According to r2SCAN+rVV10, Mg3 Se1 Te2 (101) in Cc, No. 9 has a γ_surf of 0.51 J/m2.

At the DFT-r2SCAN level, Fe9 La1 Si4 in I4/mcm, No. 140 shows a volume of 13.5 Å³ per atom.